ordered Ga₀.₅Al₀.₅As₀.₇₅Sb₀.₂₅ [C2], ε_biax = -1% in the (001) plane
functional: HISS
remark: without LO-TO splitting
highest Γ-point phonon frequency: 373 cm⁻¹